1. hexagonal WSi2 in P6222, +1.6% uniaxial strain along [11-20], other dimensions held: r2SCAN minimum optical phonon frequency ω_min at the Γ point (imaginary modes negative) 155.1 cm-1
2. rhombohedral MgCd4S3Te2 in R3m, rhombohedral: r2SCAN minimum optical phonon frequency ω_min at the Γ point (imaginary modes negative) 21.53 cm-1
3. trigonal Bi2STeBr2 in P3m1, trigonal, at the lattice parameters of Bi2STeCl2: LDA minimum optical phonon frequency ω_min at the Γ point (imaginary modes negative) 32.93 cm-1
4. hexagonal Ga3Cu2La in P6/mmm, hexagonal, (10-10)-plane biaxial strain: -1.6%: PET-OMat-S (machine-learned potential) minimum optical phonon frequency ω_min at the Γ point (imaginary modes negative) 73.26 cm-1
5. cubic WVNbTi in F-43m, cubic: HSEsol+SOC minimum optical phonon frequency ω_min at the Γ point (imaginary modes negative) 155.4 cm-1
6. tetragonal HgPb2ZnS4 in P-42m, tetragonal, at the lattice parameters of ZnCd2HgS4: PET-OMat-S (machine-learned potential) minimum optical phonon frequency ω_min at the Γ point (imaginary modes negative) -61.81 cm-1
7. cubic Y3MgC in Pm-3m, cubic, +3% uniaxial deformation along [110]: SevenNet-0 (machine-learned potential) minimum optical phonon frequency ω_min at the Γ point (imaginary modes negative) 94.52 cm-1
8. orthorhombic HfLu2O5 in Cmcm, orthorhombic: PBEsol minimum optical phonon frequency ω_min at the Γ point (imaginary modes negative) 74.31 cm-1, mean clamped-ion dielectric constant 3.921, average κL at room temperature 10.95 W/m·K, average lattice thermal conductivity of the isotopically pure crystal at room temperature 10.96 W/m·K, n_avg (long-wavelength limit, mean over directions) 1.980